DFT results

| Compound | System | Method | Remark | Result |
|---|---|---|---|---|
| Si(111):H (one H per top-layer Si) | reaction Si-H* + ZrCl4 → Si-ZrCl3* + HCl (ligand exchange on a hydrogen-ended surface), simulation box cross-sectional area: 1.15 nm2 | HSE06-D3(BJ)//r2SCAN+rVV10 with a CCSD(T) cluster correction | not checked against measurements | ΔE‡ relative to the adsorbed reactants 2.09 eV; ETS relative to the separated reactants 1.57 eV; reverse activation barrier Ea,r with respect to the adsorbed products 0.49 eV; overall energy barrier including desorption (largest rise from any state to a subsequent one) 2.09 eV |
| amorphous SiO2 with 1.4 free OH per nm² | etch step (*O)3Si(OH) + H2O(g) → (*O)2Si(OH)2 + *OH (H2O breaking the Si-O back bond), at the Si that starts bonded to O at 1.62, O at 1.64, O at 1.64 and O at 1.66 Å, whose 1.66 Å bond breaks, 1.45 nm² cell | rev-vdW-DF2//r2SCAN+rVV10 | r2SCAN+rVV10 missed its lab check on barriers; a higher saddle may lie on the way; one patch of a glass that a learned potential made; one site of one small amorphous model; other bonds change too; the surface is metastable, as it has a lower form | reaction barrier measured from the adsorbed initial state 1.05 eV; barrier height relative to the separated reactants 0.05 eV; backward barrier 1.75 eV; overall reaction barrier, taken as the greatest climb from any state to one after it 1.05 eV |